Simulation summary

compound & theory & remark & Δ$_{r}$E for separately adsorbed species [eV] \\
\hline
formation of cyclo[CCH(O)CH$_{2}$CH$_{2}$CCHCHCH]* and H* from cyclo[CCH(O)CH$_{2}$CH$_{2}$CCHCHCH$_{2}$]* on the Rh(100) facet & r2SCAN+rVV10//rev-vdW-DF2 & not checked against measurements & -0.36 \\